First-principles data

PBEsol predicts that tetragonal SrCuTeF (P4/nmm) (uniaxially strained by +2.4% along [100], zero transverse strain) (remark: without LO-TO splitting) has a maximum zone-center phonon frequency (no LO-TO splitting) of 263 cm-1.